formula & symmetry & system & method & remark & result & experiment \\
\hline
hexagonal BN & - & As_B center & G₀W₀@r²SCAN + r²SCAN+rVV10 relaxation energies & an unsure finite-size correction; the host's gap may be too narrow; not converged with the cell's size; not checked against measurements & double donor level (+2/+1) above Ev 0.78 eV & - \\
Sc on Mo's site in free-standing monolayer 2H-MoS2 & - & - & r²SCAN+rVV10 & such values missed their lab check & donor level (+1/0) above Ev -0.16 eV; donor level (+1/0) below Ec 1.93 eV; (+1/0) charge transition level relative to the vacuum level -6.32 eV; acceptor level (0/-1) above Ev 0.77 eV; acceptor level (0/-1) below Ec 1.00 eV; (0/-1) charge transition level relative to the vacuum level -5.39 eV & - \\
cubic Sc2O3 & Ia-3, no. 206 & B_O center & G₀W₀@r²SCAN + r²SCAN relaxation energies & the host's gap may be too narrow; the carriers probably lie mostly on the host's atoms; not converged with the cell's size; not checked against measurements & triple donor level (+3/+2) above Ev 4.18 eV & - \\
hawleyite (CdS) & - & In_Cd center & DD-RSH-CAM + a hydrogenic model with r²SCAN's band mass & this method missed its lab check & donor level (+1/0) above Ev 2.65 eV; donor level (+1/0) below Ec 0.03 eV & CdS (P63mc): defect level below the conduction band = 33.8 meV (for In, donor), defect level below the conduction band = 0.03 eV (for In, donor, on Cd site) \\
alpha-Si3N4 & P31c & interstitial Au & G₀W₀@r²SCAN + r²SCAN relaxation energies & a lower state may be missing; spin-orbit coupling matters here, and is left out; less sure for a partly filled d or f shell; a charge may not be stable; the carriers may be the host's own; the host's gap may be too narrow; not converged with the cell's size; not checked against measurements & transition level (-1/-3) above Ev 6.38 eV & - \\
W_Hf in free-standing monolayer 1T-HfSe2 & - & - & rev-vdW-DF2 & such values missed their lab check & acceptor level (0/-1) above Ev 0.29 eV; acceptor level (0/-1) below Ec 0.28 eV; (0/-1) charge transition level relative to the vacuum level -5.41 eV & - \\
wurtzite AlN & P63mc & interstitial Ru & hybrid DFT (HSE06) & a lower state may be missing; less sure for a partly filled d or f shell; the host's gap may be too narrow; this method missed its lab check & triple donor level (+3/+2) above Ev 0.43 eV; triple donor level (+3/+2) below Ec 5.17 eV; double donor level (+2/+1) above Ev 3.44 eV; double donor level (+2/+1) below Ec 2.15 eV; donor level (+1/0) above Ev 3.76 eV; donor level (+1/0) below Ec 1.84 eV & - \\
O on Sb's site in free-standing monolayer antimonene (buckled honeycomb) & - & - & rev-vdW-DF2 & such values missed their lab check & donor level (+1/0) above Ev -0.10 eV; donor level (+1/0) below Ec 1.32 eV; (+1/0) charge transition level relative to the vacuum level -5.06 eV; acceptor level (0/-1) above Ev 0.91 eV; acceptor level (0/-1) below Ec 0.31 eV; (0/-1) charge transition level relative to the vacuum level -4.04 eV & - \\
m-HfO2 & - & B_O center, at the 4e position, surrounded by 3 hafnium and 1 oxygen atoms averaging 2.19 Å away & DD-RSH-CAM & a charge may not be stable & donor level (+1/0) above Ev 5.29 eV; donor level (+1/0) below Ec 1.49 eV; acceptor level (0/-1) above Ev 5.31 eV; acceptor level (0/-1) below Ec 1.48 eV & - \\
ZnTe & - & Co_i center & hybrid DFT (HSE06) & a lower state may be missing; spin-orbit coupling matters here, and is left out; less sure for a partly filled d or f shell; a charge may not be stable; this method missed its lab check & donor level (+1/0) above Ev 2.24 eV; donor level (+1/0) below Ec 0.09 eV; acceptor level (0/-1) above Ev 2.24 eV; acceptor level (0/-1) below Ec 0.08 eV & - \\
4H-SiC & P63mc & S on Si's site, in its lowest form at each charge & DD-r²SCAN & the same atoms are lower as another defect; not checked against measurements & double donor level (+2/+1) above Ev 2.10 eV; pressure coefficient of the energy separation from the VBM up to the (+2/+1) level 32 meV/GPa; pressure coefficient of EC − ε(+2/+1) -29 meV/GPa & - \\
Si & - & Rh_Si center & hybrid DFT (HSE06) & less sure for a partly filled d or f shell & donor level (+1/0) above Ev 0.54 eV; donor level (+1/0) below Ec 0.60 eV & Si (Fd-3m): defect level below the conduction band = 0.57 eV (for Rh, donor, substitutional), defect level below the conduction band = 0.54 eV (for Rh, donor, substitutional, hydrogenated sample) \\
low quartz (SiO2) & - & V_O center, net spin moment: 1 μB for charge +1, 0 μB for charge 0, metastable defect configuration for charge 0 & HISS & one charge is never the lowest (negative U); this method missed its lab check & donor level (+1/0) above Ev 5.82 eV; donor level (+1/0) below Ec 3.15 eV & - \\
AlSb & - & O_Sb center & G₀W₀@r²SCAN + r²SCAN+rVV10 relaxation energies & spin-orbit coupling matters here, and is left out; a charge may not be stable; not converged with the cell's size; not checked against measurements & donor level (+1/0) above Ev 0.83 eV & - \\
Ti adatom on a freestanding InSe monolayer & - & - & dielectric-dependent range-separated hybrid r²SCAN & such values missed their lab check & acceptor level (0/-1) above Ev 2.70 eV; acceptor level (0/-1) below Ec 0.48 eV; (0/-1) charge transition level relative to the vacuum level -4.25 eV & - \\
Si2ON2 & Cmc21, no. 36 & substitutional vanadium on the Si site & DD-RSH-CAM & less sure for a partly filled d or f shell; the host's gap may be too wide; this method missed its lab check & donor level (+1/0) above Ev 1.83 eV; donor level (+1/0) below Ec 6.27 eV; acceptor level (0/-1) above Ev 3.63 eV; acceptor level (0/-1) below Ec 4.48 eV & - \\
Bi_Sn in free-standing monolayer 1T-SnSe2 & - & - & dielectric-dependent range-separated hybrid r²SCAN & the defect holds the carrier little better than the perfect sheet does; such values missed their lab check & double donor level (+2/+1) above Ev -0.20 eV; double donor level (+2/+1) below Ec 2.56 eV; (+2/+1) charge transition level relative to the vacuum level -7.24 eV & - \\
zinc blende SiGe & F-43m, no. 216 & P_Ge–O_i pair, chemically ordered alloy, most stable configuration at every charge state & hybrid DFT (HSE06) & not checked against measurements & transition level (+1/-1) above Ev 0.96 eV; pressure coefficient of the energy separation from the VBM up to the (+1/-1) level -24 meV/GPa; pressure coefficient of EC − ε(+1/-1) 7 meV/GPa & - \\
GaSb & - & Fe_Ga center & DD-RSH-CAM & an unsure finite-size correction; spin-orbit coupling matters here, and is left out; may be too deep; less sure for a partly filled d or f shell; this method missed its lab check & acceptor level (0/-1) above Ev 0.02 eV; acceptor level (0/-1) below Ec 1.00 eV & - \\
an adatom of Ti on free-standing monolayer SnS (puckered) & - & - & dielectric-dependent range-separated hybrid r²SCAN & the defect holds the carrier little better than the perfect sheet does; the same atoms are lower as another defect; an unsure charge correction; such values missed their lab check & double acceptor level (-1/-2) above Ev 2.83 eV; double acceptor level (-1/-2) below Ec 0.25 eV; (-1/-2) charge transition level relative to the vacuum level -2.84 eV & - \\
InGaZnO4 & P2/m, no. 10 & Ir_Ga center, no cation disorder, lowest-energy defect geometry at each charge & DFT (r2SCAN) & not checked against measurements & double donor level (+2/+1) above Ev 0.55 eV; pressure coefficient of the energy separation from the VBM up to the (+2/+1) level -21 meV/GPa; pressure coefficient of EC − ε(+2/+1) 40 meV/GPa & - \\
monoclinic ZrO2 & P21/c, no. 14 & Ru_i center & hybrid DFT (HSE06) & a lower state may be missing; less sure for a partly filled d or f shell; a charge may not be stable; an unsure finite-size correction; the carriers may be the host's own; the host's gap may be too narrow; this method missed its lab check & transition level (+5/+4) above Ev 0.21 eV; transition level (+5/+4) below Ec 5.06 eV & - \\
amorphous gallium zinc oxide (1:1 Ga:Zn) with one O replaced by N & - & at an O site with original bond lengths of 1.84 and 1.86 Å (Ga–O) and 1.94 Å (Zn–O) & DFT (r2SCAN) & a learned potential made the glass; not checked against measurements, and a related check on crystals missed; one site in one model & transition level (+1/-1) above Ev 0.48 eV & - \\
Cr interstitial within a freestanding 2H-MoTe2 monolayer & - & - & dielectric-dependent range-separated hybrid r²SCAN & the defect holds the carrier little better than the perfect sheet does; such values missed their lab check & double acceptor level (-1/-2) above Ev 2.29 eV; double acceptor level (-1/-2) below Ec -0.39 eV; (-1/-2) charge transition level relative to the vacuum level -3.11 eV & - \\
Co interstitial in hydrogenated amorphous silicon nitride (a-SiN:H, 20 at.% H) & - & ensemble mean over amorphous models, lowest-energy site in each & PBEsol on r²SCAN geometries & not checked against measurements; the glass is a bond-switching model; the guest binds to a flaw of the glass in some cells; this method may prefer other sites; charge or spin leaves the guest in some cells; inside a band & triple donor level (+3/+2) above Ev -0.67 eV & - \\
O_Se in free-standing puckered monolayer GeSe & - & - & r²SCAN+rVV10 & one charge is never the lowest in HSE06 (negative U); an unsure charge correction; such values missed their lab check & double acceptor level (-1/-2) above Ev 1.59 eV; double acceptor level (-1/-2) below Ec 0.02 eV; (-1/-2) charge transition level relative to the vacuum level -3.40 eV & - \\
wurtzite GaN & P63mc & Rh on Ga's site & r²SCAN with HSE06 band edges & less sure for a partly filled d or f shell; the host's gap may be too narrow & double donor level (+2/+1) above Ev 1.07 eV; double donor level (+2/+1) below Ec 2.15 eV; donor level (+1/0) above Ev 1.65 eV; donor level (+1/0) below Ec 1.57 eV; acceptor level (0/-1) above Ev 2.23 eV; acceptor level (0/-1) below Ec 0.98 eV & - \\
HfZrO4 & Cmmm, no. 65 & Co_Zr center & r²SCAN with HSE06 band edges & less sure for a partly filled d or f shell; the carriers may be the host's own; a charge may not be stable; the host's gap may be too narrow; this method missed its lab check & triple acceptor level (-2/-3) above Ev 4.88 eV; triple acceptor level (-2/-3) below Ec 0.42 eV & - \\
anatase TiO2 & I41/amd, no. 141 & Se_O center & r²SCAN with HSE06 band edges & the host's gap is unsure & transition level (+2/0) above Ev 2.41 eV; transition level (+2/0) below Ec 1.22 eV & - \\
hexagonal La2O3 & P-3m1 & As on La's site & DD-RSH-CAM & r2SCAN misplaces the host's 4f levels; the host's gap may be too wide & transition level (+2/0) above Ev 3.28 eV; transition level (+2/0) below Ec 3.00 eV & - \\
Cu interstitial in a-MgAl2O4 & - & ensemble mean over amorphous models, lowest-energy site in each & HSE06 on r²SCAN geometries & not checked against measurements; a learned potential made the glass & double donor level (+2/+1) above Ev 1.57 eV; transition level (+1/-1) above Ev 4.38 eV & - \\
cubic Dy₂O₃ & - & B incorporated on the Dy sublattice, 8a site, CN = 6 (O), d_avg = 2.28 Å & hybrid DFT (HSE06) & the carriers may be the host's own; a charge may not be stable; the host's gap may be too narrow; 4f levels left out & transition level (+4/+3) above Ev 0.75 eV; transition level (+4/+3) below Ec 4.72 eV & - \\